Simulation summary

harmonic transition-state theory on optB88-vdW//rev-vdW-DF2 gives the reaction MoH2Cp2* + H* → MoHCp2* + H2* on Mo(111) (remark: the same calculation in rev-vdW-DF2 missed its lab check on barriers; an adsorbate's ring lies on the surface, and has nearly left its metal; the barrier may be far too high, as the path may not begin at the reactant's lowest pose) a log10 of the forward reaction rate per site in s⁻¹ at unit coverages and 200 °C of -16.4, a log10 of the forward reaction rate per site in s⁻¹ at unit coverages and 300 °C of -11.2 and a log10 of the forward reaction rate per site in s⁻¹ at unit coverages and 400 °C of -7.6.

DD-r2SCAN gives O on C's site next to a vacancy of C in 4H-SiC (P63mc) (on the hexagonal site of C and the quasi-cubic site of C, net spin 0 μB at charge 0 and 1 μB at charge -1, in a metastable form at charge 0) a ΔQ in the one-dimensional configuration coordinate diagram (0/-1) of 1.04 amu^½ Å and a largest shift in atomic position between the relaxed 0 and -1 charge states of 0.08 angstrom.

harmonic transition-state theory on optB88-vdW//rev-vdW-DF2 gives the breakup of surface-bound RhCl(CO)2 into adsorbed RhCl(CO) and CO fragments on the (111) face of rhodium already carrying 6.0 CH3 per square nanometer (1.01 nm² cell) (remark: the same calculation in rev-vdW-DF2 missed its lab check on clean surfaces' barriers; the barrier may be too high, as the path starts above the reactants' lowest state; the layer rearranges into a higher form than its reference, and a lower one may exist; the search may have missed a lower arrangement of the layer; any barrier to entering the layer is left out; may be too fast, as any rise to the separated fragments isn't counted) a log10 of the reactive sticking probability at 300 °C, assuming no blocking by the layer of 0.0.

DD-PBE0 on HSE06 geometries gives Pt substituting for Al (Pt_Al) in 2H-AlN (charge +1, spin 1, about C3v symmetry, nucleus: N with 3 Al at 1.88 to 1.91 Å and 1 Pt at 2.05 Å, 2.05 Å from the atom with the most spin, mean of 3 alike) an isotropic ¹⁴N hfcc of 8.19 MHz, a nitrogen-14 anisotropic hyperfine parameter (A∥ − a)/2 of 4.77 MHz, a ¹⁴N NQCC of 3.17 MHz and a Voronoi spin population of the atom of 0.284 electrons.

transition-state theory on PBEsol predicts that a single Au adatom on Pt(111) under 3% of biaxial compression (remark: not checked against measurements; the adatom is partly embedded, or the surface buckles under it; probably depends on the cell's size; the prefactor is assumed, and may be tenfold off; only a scale, as the barrier is under 3 kT) has a hopping rate per path in the easiest direction at 400 °C of 1e+12 s⁻¹.

r2SCAN+rVV10 predicts that the reaction Hf* + 4 F* + 4 H2(g) → Hf vacancy + HfH4(g) + 4 HF(g) at a top Hf atom (originally bonded to 6 F; already out on the surface, 6.3 Å from its lattice site) on fluorinated m-HfO2(-111) with 18.3 F/nm² (in a rebuilt form of the surface, 1.31 nm² cell) (remark: this method missed its lab check on which materials etch; the last uptake includes an O atom's return to its site; the surface has many rebuilt forms, and lower ones may exist; the surface is metastable, as it has a lower form) has an overall reaction energy per atom removed of 12.22 eV.

CCSD(T)//ωB97X-D3(BJ) predicts that the gas-phase dissociative electron attachment e⁻ + LaCl3(OMe2) → LaCl2(OMe2) + Cl⁻ (remark: not checked against measurements) has an Eth (thermochemical, 0 K) of 2.00 eV.

PBEsol ΔSCF on r2SCAN+rVV10 geometries gives a Zr atom (in C11H24N3Zr; bonded to 3 N and 5 C, and to O of the surface) of reacted ZrCp(NMe2)3 (turned into C11H24N3Zr (with H from the slab, on O)) on Si3N4(0001) (β phase, OH: 6.0 nm⁻², NH: 6.0 nm⁻²) (coverage 0.67 per nm²) (remark: its lab check passed, but had no case like this; the surface is metastable, as it has a lower form; its calibration, in a metal, may not carry over; other products may be lower; less sure for a transition metal in a compound) an EB(Zr 3d5/2) (adsorbate-free surface E_vac = 0, calibrated to one experimental line) of 185.76 eV.

HSE predicts that Tc substituting for Ti (Tc_Ti) in antiferrodistortive SrTiO3 (net spin 1 μB at charge +2 and 2 μB at charge +1) (remark: depends on the cell's size; may include a distortion of the host itself) has a ΔQ in the one-dimensional configuration coordinate diagram (+2/+1) of 1.79 amu^½ Å and a largest shift in atomic position between the relaxed +2 and +1 charge states of 0.10 angstrom.

PBEsol on HSE06 geometries gives substitutional Ag (Ag_C) in cubic C (Fd-3m) (charge +1, spin 1, about C3v symmetry) an integrated spin density summed over all Ag sites of 0.32 electrons and an integrated spin density summed over all C sites of 1.69 electrons.

HSE06 on r2SCAN geometries gives an O atom (neighbours Ga at 1.83 Å (which has 4 O), Zn at 1.92 Å (4 O), Zn at 1.92 Å (4 O); 3.45 Å from the defect) at an O vacancy (charge +2; the missing O was bonded to 4 Zn; nearest metals Zn at 2.2 Å, Zn at 2.5 Å, Zn at 2.6 Å, Ga at 3.3 Å and Ga at 3.6 Å) in amorphous InGaZnO_x (In/Ga/Zn molar ratio 1/1/2) (remark: such values missed their lab check; a learned potential made the glass) a ¹⁷O QCC (C_Q) of 4.50 MHz and an EFG tensor asymmetry of 0.37.

HSE06 (relaxed in HSE06) predicts that F on O's site in amorphous Ga-Zn oxide (Ga:Zn = 1:2) (at an O site originally bonded to Ga at 1.89 Å, Zn at 1.96 Å, Zn at 2.01 Å, Zn at 2.02 Å) (remark: a learned potential made the glass; not checked against measurements; one site in one model) has a Fermi level, counted upwards from the conduction band minimum, at which the ion takes two electrons and parts into a neutral O vacancy and a distant ion (charge +1) of 0.34 eV.

HSE06 ΔSCF on r2SCAN geometries predicts that a Zn atom (neighbours O at 2.00, 2.02, 2.05 and 2.11 Å; H at 1.72 Å; nearest metal In at 2.81 Å; 1.72 Å from the defect) at interstitial H (charge -1; as H on metal; nearest metals Zn at 1.7 Å, In at 1.8 Å, Zn at 2.8 Å, Ga at 3.1 Å and In at 3.2 Å) in amorphous InGaZnO_x (In/Ga/Zn molar ratio 3/1/1) (remark: not checked against measurements; a learned potential made the glass; usually not the lowest form at this charge; without the cell's charged background, about 0.2 eV higher per unit of positive charge) has a Zn 2p core-level shift (CLS) from the mean Zn binding energy in the pristine film of 0.08 eV.

r²SCAN gives an In atom (bonded to 6 O; 3.77 Å from the defect) at interstitial H (charge -1; as H on metal; nearest metals In at 1.8 Å, In at 1.9 Å, In at 2.8 Å, Ga at 3.1 Å and In at 3.5 Å) in amorphous InGaZnO_x (In/Ga/Zn molar ratio 5/1/6) (remark: such values missed their lab check, which had only other elements; a learned potential made the glass; usually not the lowest form at this charge; includes a lasting rearrangement of the glass) a nuclear quadrupole interaction constant C_Q(¹¹⁵In) of -189 MHz and an EFG tensor asymmetry of 0.46.

LC-ωPBE-D3(BJ)/SMD//B3LYP-D4 gives the Si–N scission of a water-solvated silicon nitride cluster (Si(NHSiH3)(NH2)2-NHSiH3) by H3PO4 in combination with the H3O⁺ cation (3 further explicit waters, etchant at 1 mol/L, its parts already together, associative path) (remark: this method missed its lab check; probably overstates the barrier, as another protonated group would leave first; ωB97M-V's Si-N barriers are far below those from measured etch rates) a Gibbs free energy barrier at 25 °C (largest rise from the reactants or any preceding minimum) of 40.7 kJ mol⁻¹ and a decadic logarithm of the Eyring–Polanyi rate per bond in s⁻¹ at 25 °C with the pre-formed etchant complex at 1 mol dm⁻³ of 5.7.

rev-vdW-DF2 predicts that a single Sn adatom on bare tetragonal W2N(001), of the β-Mo2N type (remark: the surface is metastable, as it has a lower form) has a distance to the closest N atom at the transition state for the easiest surface hop of 2.53 angstrom, an adatom height at the transition state of the easiest hop, relative to the clean surface's outermost atom of 2.04 angstrom, a q_Bader at the saddle point of the easiest hop of 0.15 e and a Hirshfeld spin moment (absolute value) of the diffusing adatom at the top of the lowest hopping barrier of 0.00 μB.